DFT results

Crystal & Symmetry & Theory & Remark & Highest-frequency Γ mode without LO–TO splitting [cm-1] \\
\hline
ZrMo4O14 & P-1 & r2SCAN+rVV10 & without LO-TO splitting & 1003 \\
Li2Sr2Ca2Ge2Te4Se3 & R-3m & r2SCAN+rVV10 & without LO-TO splitting & 335 \\
orthorhombic AuBSe$_2$ & Pna2$_1$ & HSE06 & without LO-TO splitting & 621 \\
orthorhombic CuBa$_2$F$_6$ & Cmce & r2SCAN+U+rVV10 & without LO-TO splitting & 530 \\
manganocolumbite (Nb$_2$MnO$_6$) & - & PBEsol+U & without LO-TO splitting & 854 \\
rhombohedral Re$_3$AlO$_{12}$ & R3 & r2SCANh & without LO-TO splitting & 1071 \\
GdTiMoO6 & Pna21 & r2SCAN+U & without LO-TO splitting & 840 \\
monoclinic ZnLiBS$_3$ & Cc & r²SCAN & without LO-TO splitting & 863 \\
orthorhombic UKS$_3$ & Pnma & r²SCAN & without LO-TO splitting & 415 \\
orthorhombic Mg$_2$SrO$_3$ & Immm & r2SCAN0 & without LO-TO splitting & 581 \\
perovskite CdVO3 & Pnma & r2SCAN+U & without LO-TO splitting & 747 \\
orthorhombic ScAuS$_2$ & Pnma & r2SCANh & without LO-TO splitting & 403 \\
cubic V$_2$TiO$_7$ & Pa$\bar{3}$ & r2SCAN+U & without LO-TO splitting & 1051 \\
triclinic BaSb$_2$F$_{12}$ & P$\bar{1}$ & r2SCAN+rVV10 & without LO-TO splitting & 710 \\
triclinic Nb$_8$TiZr$_7$O$_{24}$N$_8$ & P1 & HSE06 & without LO-TO splitting & 829 \\
Ca3Mn2W2O12 & P1 & r2SCAN+U & without LO-TO splitting & 874 \\